compound & space group & system & method & remark & result \\
\hline
W2Al & P42/mnm & - & MACE-MPA-0 (machine-learned potential) & - & cell volume per atom 15.3 A^3/atom \\
KNaCl2 & P-3m1 & (0001) in-plane biaxial strain of +1.5% & PBE & without LO-TO splitting & maximum zone-center phonon frequency (no LO-TO splitting) 194 1/cm \\
CPb3 & P-4m2 & (001) plane strained biaxially by +3%, remaining dimensions unchanged & PET-MAD-S 1.6 (machine-learned potential) & - & strain energy Es 12.63 meV/atom; average in-plane stress (tensile positive) 2.271 GPa \\
Mo3ReS8 & Imm2 & -1.2% uniaxial strain along [100] & PBE+D3(BJ) & - & cell volume per atom 17.0 A^3/atom \\